Computed values

Within r²SCAN, a Ga atom (bonded to 4 O at 1.82 to 1.90 Å) in InGaZnO4 (amorphous, quench rate = 270 K/ps) (defect-free, quenched sample 3) (remark: such values missed their lab check; a learned potential made the glass; the sign means little, as η is near 1) is found to have a C_Q(⁷¹Ga) of 11.9 MHz and a quadrupole asymmetry parameter η of 0.99.